Calculated properties

LDA run on Li2AgSn [Fm-3m], (110) surface, 4.5 Å film finished: work function = 3.64 eV
r2SCAN run on AuCuSn8 [C222], (010) surface, 11.6 Å film finished: work function = 4.12 eV
r2SCAN run on (101) TiNiSi4 surface [P4/mmm, No. 123], 12.6 Å thin film finished: work function = 5.05 eV
r2SCAN run on (110) half-Heusler MnPtSb surface, 6.6 Å thin film finished: work function = 4.64 eV
PBEsol run on (10-10) NiAs-type NiTe surface, 10.3 Å thin film finished: work function = 4.67 eV
PBEsol run on C40 CrSi2 [P6222], (0001) surface, 10.6 Å film (remark: doubtful) finished: work function = 4.39 eV; vs measured: CrSi2 (P6222): work function 3.7 eV
PBE run on Mn2PdNi, film with its surfaces parallel to the (110) planes, approximately 8 Å thick, indexed in the ordered unit cell, with Co on the outermost Mn sites finished: work function = 4.70 eV
PBE run on (010) TaW surface [Cmmm, No. 65], 11.6 Å thin film finished: work function = 4.78 eV
PW91 run on (100) KCoMnAs2 surface [I-4m2, No. 119], 5.7 Å thin film finished: work function = 3.05 eV
PBEsol run on Mg2PtSi [P63/mmc], (10-10) surface, 11.1 Å film finished: work function = 3.79 eV
PBE run on (0001) W3Mo surface [R-3m, No. 166], 3.7 Å thin film finished: work function = 4.04 eV
PBE run on (010) W3Mo2 surface [Fmmm, No. 69], 4.5 Å thin film finished: work function = 4.55 eV
PBEsol run on (11-20) ScIn2GaN4 surface [R-3m, No. 166], 6.4 Å thin film finished: work function = 4.68 eV
PBE run on (110) Ta2Nb3CN4 surface [I4/mmm, No. 139], 4.4 Å thin film finished: work function = 2.94 eV
PBEsol run on ε-Cu3Sn [Pmmn], (100) surface, 4.3 Å film finished: work function = 4.62 eV
AM05 run on (11-20) ScCu2N2Cl surface [P-6m2, No. 187], 7.9 Å thin film finished: work function = 4.47 eV